Task: estimate the r2SCAN+rVV10 result for orthorhombic Mo3Nb3Ru2 in Immm.
Answer: mean atomic volume 15.8 Å³/atom